Simulation summary

Mo(C6H6)2 on Si-terminated Mo5Si3(110)
functional: RPBE//rev-vdW-DF2
remark: the same calculation in rev-vdW-DF2 missed its lab check
chemisorption or physisorption energy (negative if bound): -0.16 eV
formation energy relative to Mo(s), CH4(g) and H2(g): 15.67 eV

(2×2)-O/Ru(0001) (0.25 ML, hcp hollow), C atom (bonded to 2 H and 2 C) of intact adsorbed Si(nPr)(OMe)3, adsorption density 0.57 nm⁻²
functional: RPBE ΔSCF on r2SCAN+rVV10 geometries
remark: its lab check passed, but had no case like this
C 1s BE (vs. EF, one-point calibration to experiment): 284.68 eV

Si(100)-(2×1) with one Si–NH2 and one Si–H on every dimer (same-side NH2 ordering along the row), reaction N-H* + Si2Cl6 → N-Si(SiCl3)Cl2* + HCl (first ligand exchange; SiCl3 = trichlorosilyl), simulation cell of area 1.18 nm²
functional: RPBE//r2SCAN+rVV10
remark: r2SCAN+rVV10 missed its lab check on barriers
Ea (largest rise from a local minimum to a saddle point): 0.82 eV
Eb,rev (largest rise from a minimum to a transition state): 0.66 eV

a-In-Ga-O (cation ratio In:Ga = 1:2), In atom (bonded to 5 O; 3.84 Å from the defect) at an O vacancy holding one H (charge -1; as H on metal; the missing O was bonded to 3 In and 1 Ga; nearest metals Ga at 1.8 Å, In at 2.2 Å, In at 2.4 Å, In at 2.7 Å and Ga at 2.8 Å)
functional: r2SCAN
remark: such values missed their lab check, which had only other elements; a learned potential made the glass; metals trap two of the electrons, and in HSE06 such forms are almost never as stable as charge +1; includes a lasting rearrangement of the glass; the sign means little, as η is near 1
nuclear quadrupole interaction constant C_Q(¹¹⁵In): 143 MHz
asymmetry ηQ of the quadrupole coupling tensor: 0.97

InP (F-43m, #216), In PKA, single 11.9 eV recoil event, 4 P nearest neighbours, 144-atom supercell at 0 K, initial velocity ~3° from [111] and 3° from the vector to one of those neighbours, aimed to miss the P atom 2.5 Å ahead by 0.1 Å
functional: r2SCAN molecular dynamics
time of maximum potential energy: 208.8 fs
displacement of the primary knock-on atom from its lattice site at maximum potential energy: 2.99 Å
minimum In–In pair separation r_min attained in the simulation box: 2.68 Å
closest approach between any indium atom and any phosphorus atom in the cell: 1.96 Å
minimum P–P pair separation r_min attained in the simulation box: 1.98 Å

Ag segregated at the Σ7 (321)[-111] symmetric tilt grain boundary in fcc Rh, Rh substitutional site, 3.4 Å off the boundary plane, 1 solute/0.81 nm²
functional: r2SCAN
remark: this method missed its lab check
solute binding energy relative to a substitutional site in bulk Rh, negative if bound: -0.24 eV

H2 on Al/Cu-terminated η2-CuAl(001) (axis setting b < c < a)
functional: detailed balance with unit sticking on rev-vdW-DF2
remark: this method missed its lab check on binding energies
log10 k_des (s⁻¹) at 200 °C: 12.0
log10 k_des (s⁻¹) at 300 °C: 12.0
log10 k_des (s⁻¹) at 400 °C: 11.9

GaAs(110) fully covered by OH on the top Ga sites and H on the top As sites, one per site, reaction O-H* + Ti(NMe2)4 → O-Ti(NMe2)3* + HNMe2 (first ligand exchange), surface supercell of 1.35 nm²
functional: r2SCAN+rVV10
remark: not checked against measurements
adsorption energy before reaction (negative if bound): -1.03 eV
reaction energy from separated reactants to separated products: -1.29 eV
ΔE_rxn from the separated reactants to the separated products, at the most favourable site found: -1.82 eV
reaction energy to the adsorbed product state, referenced to the separated reactants, before desorption: -1.55 eV
ΔE_des of the gaseous product: 0.26 eV

beta-Ga2O3, complex of lithium on the gallium site and fluorine on the oxygen site, charge +1, spin 1, on the Ga site with 4 O at a mean 1.84 Å and the O site with 3 Ga at a mean 1.91 Å, about Cs symmetry, nucleus: O with 3 Ga at 1.85 to 2.00 Å, 2.48 Å from the atom with the most spin, mean of 2 alike
functional: r2SCAN on HSE06 geometries
remark: in a test radical the isotropic part was over 25% off the all-electron value
a_iso(¹⁷O): -21.4 MHz
anisotropic part b of the ¹⁷O hyperfine interaction (A∥ = a_iso + 2b): -14.8 MHz

zinc-blende ZnTe, tellurium monovacancy, spin state with total moment 0 μB for defect charge +2 and 1 μB for defect charge +1
functional: DD-r2SCAN
remark: one charge is never the lowest (negative U)
(2+/+) level relative to the valence band maximum: 1.62 eV
(2+/+) level's depth below the conduction band minimum: 0.87 eV

hydroxylated rutile SnO2(110) (OH_t 4.7 nm⁻², OH_br 4.7 nm⁻²), O atom (in CH4InO; bonded to H and In; accepting 2 H bonds from O) of the adsorbed product of the step O-InMe2* + H2O → O-InMe(OH)* + CH4 (earlier: InMe3 binds at O-H and loses Me as CH4), adsorption density 0.78 nm⁻²
functional: HSE06 ΔSCF on r2SCAN+rVV10 geometries
remark: its lab check passed, but had no case like this; the product may have lower forms
O 1s BE (vs. E_vac of the adsorbate-free surface, one-point calibration to experiment): 537.33 eV
O 1s chemical shift referenced to the substrate's own O 1s line: 1.29 eV

RuAl(110)/w-AlN(0001)/RuAl(110) heterostructure under short-circuit boundary conditions, 8 cation planes thick, CsCl-type RuAl strained to fit the film, abrupt single-domain model, polarized from bottom to top, with one N moved from the film's outermost layer into the electrode at the bottom interface, one per 83 Å², neutral cell, planes counted from the interface that the polarization points away from
functional: r2SCAN+rVV10
remark: not checked against measurements; the electrode is strained by up to 6.2%
band shift due to the defect at cation plane 7, relative to EF: -0.01 eV
band shift due to the defect at cation plane 8, relative to EF: -0.01 eV

fluorinated anatase TiO2(101) with an F coverage of 10.3 nm⁻², reaction TiI* + F* + HI(g) → TiI2* + HF(g) at a top Ti atom (originally bonded to 4 O and 2 F), cell area 1.16 nm²
functional: RPBE//r2SCAN+rVV10
remark: not checked against measurements; a state may be metastable
reaction energy of the ligand uptake step: 1.03 eV

rock salt Al0.75Sc0.25N with Mg on 4.17% of the cation sites and Si on 4.17% of the cation sites, stress-free, one quasi-random Al32Sc12Si2Mg2N48 cell
functional: HSE06 on r2SCAN+rVV10 geometries
remark: the same calculation in r2SCAN+rVV10 missed its lab check
energy above the wurtzite phase: 176.4 meV per formula unit

hydroxylated bixbyite In2O3(111), with 3.4 bridging OH per nm², C atom (in C2H6In; bonded to 3 H and In; C-In 2.14 Å) of the adsorbed product of the step O-H* + InMe3 → O-InMe2* + CH4, coverage 0.56 per nm²
functional: r2SCAN ΔSCF on r2SCAN+rVV10 geometries
remark: its lab check passed, but had no case like this; the product may have lower forms
C 1s BE (vs. E_vac of the adsorbate-free surface, one-point calibration to experiment): 287.89 eV

amorphous In-Ga-Zn oxide (In:Ga:Zn = 1:3:6), O atom (bonded to 4 Zn; 3.32 Å from the defect) at interstitial H (charge -1; as H on metal; nearest metals Zn at 1.6 Å, Zn at 1.8 Å, Ga at 2.5 Å, Zn at 3.1 Å and In at 3.2 Å)
functional: r2SCAN
remark: such values missed their lab check; a learned potential made the glass; usually not the lowest form at this charge
¹⁷O C_Q: 2.69 MHz
asymmetry ηQ of the quadrupole coupling tensor: 0.64

HfAl2O5 glass, reaction Al-O + H2 → Al-H + H-O of one molecule with one Al-O bond, at one 1.73 Å bond selected for low product energy, attacked Al coordinated by 4 O, leaving O by 3 Al, Al–O–Al angles of 116° and 125° to the breaking bond
functional: PBE0-D3(BJ) on r2SCAN+rVV10 geometries
remark: barely checked against measurements; a learned potential made the glass; probably about 0.2 eV too low, to judge by coupled cluster on molecules; the search is unsure in glasses with a metal; the attacked bond doesn't fully break
barrier height ΔE‡ relative to the infinitely separated molecule and glass: 1.35 eV
activation energy relative to the molecule's lowest-energy state next to the bond: 0.96 eV

Hf substituting for Ru in amorphous Ru37Ta37N26, mean of the per-site values
functional: PBEsol on r2SCAN geometries
remark: not checked against measurements; a learned potential made the glass; only 2 sites gave a value
substitution energy relative to bulk Hf and bulk Ru: -0.44 eV

TiSi2 (Cmcm, #63), gallium interstitial
functional: optB86b-vdW on r2SCAN geometries
remark: not checked against measurements; it pushes an atom of Si off its site
dissolution energy of Ga, referenced to bulk Ga: 4.24 eV

Si–F bond-breaking reaction in the aqueous acid hydrolysis of Si(OH)3-F by H3O⁺, associative pathway, 6 additional explicit waters, etchant concentration 1 mol/L
functional: r2SCAN-D4/SMD//B3LYP-D4
remark: this method missed its lab check; in ωB97M-V/SMD it lies below a neighboring minimum, so is no barrier from that side; probably too high, as the hydronium must stay beside the bond
Gibbs free energy of the second transition state (H transfer) relative to the separated reactants at 25 °C: 38.0 kJ mol⁻¹

amorphous HfO2 on amorphous In2O3, O vacancy with added 2 F (charge 0; 5.5 Å into the amorphous In2O3 from the interface; nearest its centre are In at 1.3 Å, F at 1.4 Å and O at 2.1 Å) in a stack
functional: PBEsol on HSE06 geometries
remark: atoms' shifts narrowly missed their lab check; one small model of the interface; includes a wider rearrangement of the stack
defect-induced O 1s BE shift in the initial-state approximation (one atom, 3.3 Å from the defect center): -0.20 eV
defect-induced In 3d BE shift in the initial-state approximation (one atom, 3.4 Å from the defect center): 0.22 eV
defect-induced O 1s BE shift in the initial-state approximation (one atom, 3.5 Å from the defect center): 0.02 eV
defect-induced In 3d BE shift in the initial-state approximation (one atom, 3.7 Å from the defect center): -0.06 eV
defect-induced In 3d BE shift in the initial-state approximation (one atom, 3.8 Å from the defect center): -0.01 eV
defect-induced O 1s BE shift in the initial-state approximation (one atom, 3.9 Å from the defect center): 0.15 eV

pristine TiN(100), ordered monolayer of the thiol C7H8S (R-SH → RS* + ½ H2, R = benzyl), 2-molecule cell, 3.2 molecules/nm²
functional: rev-vdW-DF2
avg. no. of bonds to substrate: 2 per molecule
avg. bond length, adsorbate S to substrate Ti: 2.63 Å

rearranged form of bare monoclinic HfO2(001), then modified (added HCl: 5.7 per nm²), recoil ejection of HfCl2 from the surface, kick along the outward normal to the group HfCl2 as a whole with ligands that it shared with its neighbours, which has 5 Hf-O and 1 Cl-Hf bonds to the surface and whose Hf lies 2.20 Å below the highest atom, 1.06 nm² cell at 0 K
functional: RPBE on r2SCAN geometries
remark: not checked against measurements
rigid separation energy of neutral HfCl2 from the surface (no atoms relaxed): 14.14 eV

O(2×1)/Mo(110) with threefold-hollow adsorption at θ_O = 0.5, Cl atom (bonded to 3 Mo of the surface) of the adsorbed product of the step MoO2Cl2 → MoO2Cl* + Cl*, adsorption density 0.89 nm⁻²
functional: PBEsol ΔSCF on r2SCAN+rVV10 geometries
remark: not checked against measurements; the product may have lower forms
ΔBE(Cl 2p3/2) vs. Cl bonded to Mo in MoO2Cl2(g) (adsorbate-free surface work function Φ added): -2.44 eV

hydroxylated α-cristobalite SiO2(101) with 4.9 single silanols per nm², reaction O-WCl4* + N2H4 → O-WCl3(NHNH2)* + HCl (co-reactant's ligand exchange; following O-H* + WCl5 → O-WCl4* + HCl; the grafted W is bonded to one O and one OH of the surface), surface supercell of 1.63 nm²
functional: r2SCAN+rVV10
zero-point energy correction to the adsorption energy before reaction: 0.09 eV

the gas-phase protolysis HfCl2F2 + HF → HfClF3 + HCl
functional: PW6B95-D3(BJ)//ωB97X-D3(BJ)
remark: the same calculation in ωB97M-V missed its lab check on activation energies
singlet TS enthalpy relative to isolated reactants (T = 298 K): -6.8 kJ mol⁻¹

gaseous LaCp2Br, name: bromobis(cyclopentadienyl)lanthanum
functional: G0W0@ωB97X-D3(BJ)//ωB97X-D3(BJ)
remark: not checked against measurements
ionization energy of occupied level 7, counted from the highest, degenerate levels grouped: 12.6 eV
ionization energy of occupied level 8, counted from the highest, degenerate levels grouped: 13.2 eV
ionization energy of occupied level 9, counted from the highest, degenerate levels grouped: 13.4 eV
ionization energy of occupied level 10, counted from the highest, degenerate levels grouped: 13.8 eV
ionization energy of occupied level 11, counted from the highest, degenerate levels grouped: 17.6 eV
ionization energy of occupied level 12, counted from the highest, degenerate levels grouped: 18.1 eV

Y2O3 glass, reaction Y-O + HCl → Y-Cl + H-O of one molecule with one Y-O bond, one representative scissile bond (2.16 Å), attacked Y centre bound to 5 O, leaving-group O bound to 4 Y at 103°, 116° and 137° to the scissile bond
functional: r2SCAN+rVV10
remark: this method missed its lab check on reaction energies; a learned potential made the glass; other bonds change too; the search is unsure in glasses with a metal; the molecule falls apart with no barrier; the attacked bond doesn't fully break; includes a lasting rearrangement of the glass
reaction energy ΔE referenced to the isolated molecule and the bare glass, negative if favorable: -0.38 eV

polar orthorhombic (Pca21) ZrO2 with Er on 6.25% of the cation sites and compensating vacancies on 1.56% of the O sites, clamped to the polar phase's (001) plane at 0% biaxial strain, in its own lowest orientation, one quasi-random Zr30Er2O63 cell
functional: r2SCAN
remark: not checked against measurements; 4f levels left out
theoretical energy band gap (counting any defect levels): 3.8 eV

wurtzite GaN (P63mc), Sc on Ga's site next to a vacancy of Ga, charge 0, spin 3/2, about Cs symmetry, nucleus: Ga with 4 N at 1.93 to 1.95 Å, 3.89 Å from the atom with the most spin
functional: DD-PBE0 on HSE06 geometries
remark: the isotropic part lacks core polarization
isotropic hf interaction constant a of ⁶⁹Ga: -30.2 MHz
anisotropic part (A∥ − a_iso)/2 of the ⁶⁹Ga hyperfine interaction: 1.13 MHz

gaseous Cr(C2H4)(CO)5⁺, cation of: pentacarbonyl(ethylene)chromium
functional: ωB97M-V//ωB97X-D3(BJ)
multiplicity of the electronic ground state: 2

the reaction Al(CH3)2Cl* → Al(CH3)Cl* + CH3* on Al-terminated θ-CuAl2(001) precovered with 3.8 (Cp) per nm², 1.83 nm² cell
functional: rev-vdW-DF2
remark: this method missed its lab check on clean surfaces' barriers; the barrier may be far too high, as the path may not begin at the reactant's lowest pose; the layer rearranges into a higher form than its reference, and a lower one may exist; the search may have missed a lower arrangement of the layer; it binds differently on the clean surface; the clean surface's cell may differ in width
ΔEa,app (covered − clean), with gas-phase reference states: 1.66 eV